Computed values

- orthorhombic C₁₄H₁₂InN₅O₈ (space group Aea2, No. 41): r2SCAN+rVV10 shifted to the HSE06 gap refractive index at long wavelengths 1.69, electronic permittivity 2.85, refractive index at 589 nm 1.72, birefringence at long wavelengths 0.036, birefringence at 589 nm 0.037, Abbe number 30
- monoclinic MoOF₄ (space group P2₁/c, No. 14): r2SCAN+rVV10 shifted to the HSE06 gap refractive index at long wavelengths 1.73, electronic permittivity 2.98, refractive index at 589 nm 1.76, birefringence at long wavelengths 0.054, birefringence at 589 nm 0.057, Abbe number 36
- KZn4AsP2 (space group R-3m): r2SCAN shifted to the HSE06 gap refractive index at long wavelengths 3.13, electronic permittivity 9.79, refractive index at 589 nm 3.82, birefringence at long wavelengths 0.228, birefringence at 589 nm 0.513, onset of direct absorption at 1 per μm 1.47 eV
- tetragonal Ra₂MgF₆ (space group I4/mmm, No. 139): r2SCAN shifted to the HSE06 gap refractive index at long wavelengths 1.56, electronic permittivity 2.44, refractive index at 589 nm 1.57, birefringence at long wavelengths 0.002, birefringence at 589 nm 0.001, Abbe number 97
- Tl3Nd2PmSe6 (space group C2/m): r2SCAN+rVV10 shifted to the HSE06 gap refractive index at long wavelengths 2.74, electronic permittivity 7.49, refractive index at 589 nm 3.01, birefringence at long wavelengths 0.041, birefringence at 589 nm 0.053, onset of direct absorption at 1 per μm 2.63 eV
- trigonal Li₂PrCoH₈ (space group P3̄m1, No. 164): r2SCAN shifted to the HSE06 gap refractive index at long wavelengths 2.27, electronic permittivity 5.16, refractive index at 589 nm 2.43, birefringence at long wavelengths 0.047, birefringence at 589 nm 0.016, onset of direct absorption at 1 per μm 2.92 eV
- monoclinic Cs₂Tl₃F₅ (space group C2/m, No. 12): r2SCAN shifted to the HSE06 gap refractive index at long wavelengths 1.83, electronic permittivity 3.35, refractive index at 589 nm 1.89, birefringence at long wavelengths 0.040, birefringence at 589 nm 0.068, Abbe number 18
- TlPu2O6 (space group P-31m): r2SCAN shifted to the HSE06 gap refractive index at long wavelengths 2.65, electronic permittivity 7.03, refractive index at 589 nm 3.63, birefringence at long wavelengths 0.648, birefringence at 589 nm 1.474, onset of direct absorption at 1 per μm 1.98 eV
- rhombohedral Na₂HfTeO₆ (space group R3̄, No. 148): r2SCAN shifted to the HSE06 gap refractive index at long wavelengths 1.85, electronic permittivity 3.43, refractive index at 589 nm 1.88, birefringence at long wavelengths 0.005, birefringence at 589 nm 0.005, Abbe number 44
- TiPtSi (space group F-43m): r2SCAN shifted to the HSE06 gap refractive index at long wavelengths 3.81, electronic permittivity 14.5, refractive index at 589 nm 4.57, onset of direct absorption at 1 per μm 2.66 eV, theoretical onset above band gap 0.99 eV, onset of direct absorption at 10 per μm 2.73 eV
- PbS3 (space group P21/m): r2SCAN shifted to the HSE06 gap+SOC refractive index at long wavelengths 3.51, electronic permittivity 12.4, refractive index at 589 nm 3.49, birefringence at long wavelengths 0.692, birefringence at 589 nm 0.224, onset of direct absorption at 1 per μm 0.70 eV
- monoclinic Ba₂Ca₂Bi₃ (space group C2/m, No. 12): r2SCAN shifted to the HSE06 gap+SOC refractive index at long wavelengths 3.25, electronic permittivity 10.6, refractive index at 589 nm 3.53, birefringence at long wavelengths 0.561, birefringence at 589 nm 0.417, onset of direct absorption at 1 per μm 0.75 eV